Computed values

DFT-PBEsol gives the band of the bend of OH bonded to Si (the lower in wavenumber of 2 such; one mode per cell) at the reacting site before the step O-H* + Si(nPr)(OMe)3 → O-Si(nPr)(OMe)2* + MeOH on (101)-oriented alpha-cristobalite SiO2 with 4.9 Q3 Si-OH surface sites per nm² (simulation cell of 1.6 nm²) (remark: such values missed their lab check in r2SCAN+rVV10) a harmonic frequency ω of 923 1/cm.
DFT-PBEsol predicts that the band of the antisymmetric Si-Cl stretch of Cl bonded to Si (one mode per cell) at the reacting site after the step SiH2Cl2(g) → SiHCl2* + H* (at the two atoms of one dimer (bare Si and bare C)) on Si(001)-2×1 surface without adsorbates (simulation cell of 2.4 nm²) (remark: the product may have lower forms) has a harmonic frequency ω of 548 1/cm.
DFT-r2SCAN predicts that Hf-site Si complexed with the Hf vacancy in monoclinic HfO2 (charge -4, C1 symmetry, local vibrational mode: the 2nd highest of 3, mainly a stretch of O-Si) (remark: its lab check passed, but had no case like this) has a harmonic frequency ω of 1033 1/cm and a harmonic vibrational frequency with silicon-30 substituted for the defect's silicon-28 atom of 1028 1/cm.
rev-vdW-DF2 gives the band of the symmetric C-H stretch of CH2 bonded to two C (mixed with the symmetric C-H stretch of CH3 bonded to C; one mode per cell) at the reacting site after the step N-H* + Si(nPr)Cl3 → N-Si(nPr)Cl2* + HCl on β-Si3N4(0001) with 6.0 NH2 and 6.0 NH per nm² (1.5 nm² cell) (remark: such values missed their lab check in r2SCAN+rVV10; the product may have lower forms) a harmonic frequency ω of 2925 1/cm.